| Formula | Space group | System | Theory | Remark | Substitution energy [eV] |
|---|---|---|---|---|---|
| Rb3Cs3Cl3IBr2 | Cmm2 | substitutional Se on the Br site, site fraction 1/6 | PET-OMat-S (machine-learned potential) | - | 2.6 |
| ordered In0.25Ga0.75Se0.75S0.25 | P3m1 | substitutional Sn on the In site, site fraction 1/4 | PBE+D3(BJ) | - | 1.0 |
| ScBiO2Te | I4mm | Pb substituting for Bi, 1 in 5 | PBE | - | -0.2 |
| Cu3LaBa2O6 | P4/mmm | substitutional Sr on the Ba site, site fraction 1/4 | PBEsol | - | 0.0 |
| TaMoCo3Ni3 | Amm2 | Ti substituting for Ta, 1 in 4 | PET-OMAD-S (machine-learned potential) | - | -0.4 |
| TiZrHfN3 | P3m1 | substitutional B on the N site (next to 3 Hf and 3 Zr), site fraction 1/12 | PBEsol | doubtful: it includes the strain energy of another functional's geometry | 2.9 |
| NbTa2N3 | R32 | substitutional Hf on the Ta site, site fraction 1/8 | r2SCAN+SOC | doubtful: it includes the strain energy of another functional's geometry | -0.3 |
| In2CTe | R3m | As substituting for C, 1 in 7 | WC | doubtful: it includes the strain energy of another functional's geometry | -2.8 |
| HgSiN2 | R3m | Ga substituting for Si, 1 in 7 | PBEsol | - | 0.6 |
| ordered MoS0.5Se0.5Te | P3m1 | substitutional Bi on the Te site (site 1 of 2), site fraction 1/8 | LDA | doubtful: it includes the strain energy of another functional's geometry | 1.0 |
| WTaS3Se | P3m1 | As substituting for Se, 1 in 4 | PBE+D3(BJ) | - | 1.6 |
| CrTiC2 | R-3m | substitutional Mo on the Cr site, site fraction 1/7 | LDA | - | 0.0 |
| B20 cobalt monosilicide | P213 | substitutional In on the Si site, site fraction 1/16 | PBE | doubtful | 2.6 |
| ordered Si0.5Ge0.5 | R3m | substitutional B on the Si site (next to 4 Si), site fraction 1/16 | PET-MAD-S 1.6 (machine-learned potential) | - | 0.6 |
| HfSiC2 | P1 | substitutional P on the C site (site 6 of 8), site fraction 1/16 | PBEsol | - | -0.3 |
| Mg3ZnO4 | Pm-3m | S substituting for O (next to 6 Mg), 1 in 16 | PBEsol | doubtful: it includes the strain energy of another functional's geometry | 4.9 |
| ordered Sb2Se0.5S0.5Te2 | P1 | substitutional Bi on the Te site (site 1 of 4), site fraction 1/12 | PBE | - | 0.5 |
| PdIrGe | P4/nmm | substitutional Au on the Pd site, site fraction 1/8 | optB86b-vdW | doubtful: it includes the strain energy of another functional's geometry | 0.3 |
| Ca3PbF8 | Cmmm | Cl substituting for F (next to 3 Ca, 6 F and 1 Pb), 1 in 16 | PBE | - | 3.0 |
| Zr2GeSiO8 | P-4m2 | Sb substituting for Zr, 1 in 4 | PET-OMat-S (machine-learned potential) | - | 7.5 |
| MoPt2Si3 | Pmc21 | Zn substituting for Si (next to 1 Mo, 5 Pt and 2 Si), 1 in 12 | PBEsol | - | 0.9 |
| RuIrPtNiAl4 | Pmmm | Ag substituting for Pt, 1 in 4 | MACE-MPA-0 (machine-learned potential) | - | 1.9 |
| TiSiC2 | R3m | substitutional Sc on the Ti site, biaxially strained by -1% in the ordered crystal's own (0001) plane, 1 out of 16 | r2SCAN+rVV10 | - | 1.9 |
| Cr4GaAlC2 | P-6m2 | Cd substituting for Al, 1 in 4 | LAK | doubtful: it includes the strain energy of another functional's geometry | 1.7 |
| Cu2Sc | I4/mmm | substitutional Li on the Cu site, site fraction 1/18 | PET-OMAD-S (machine-learned potential) | - | 0.5 |
| Na2BiSbO6 | R3 | Cd substituting for Na (site 2 of 2), 1 in 8 | PBEsol | doubtful: it includes the strain energy of another functional's geometry | 1.0 |
| Al5Cu | Cmmm | substitutional Li on the Cu site, site fraction 1/6 | MACE-MPA-0 (machine-learned potential) | - | -0.1 |
| AlBN2 | Cm | substitutional S on the N site (4-fold site), site fraction 1/16 | LDA | doubtful: it includes the strain energy of another functional's geometry | 4.8 |
| YSeH | P-6m2 | substitutional Zr on the Y site, biaxially strained by +0.5% in the ordered crystal's own (0001) plane, 1 out of 8 | PET-OMat-S (machine-learned potential) | - | 1.7 |
| GeSi5 | C2/m | substitutional Bi on the Ge site, site fraction 1/6 | PET-MAD-S 1.6 (machine-learned potential) | - | 1.4 |
| Sn2Si3C2Ge3 | Cm | Ga substituting for Sn (3-fold site), 1 in 6 | MACE-MPA-0 (machine-learned potential) | doubtful: it relaxed to a cell whose proportions differ from the given one's by over 8% | -1.0 |
| ordered Rb0.5K0.5AlF4 | Cmmm | substitutional Ga on the Al site, site fraction 1/4 | r2SCAN | doubtful: it includes the strain energy of another functional's geometry | 3.9 |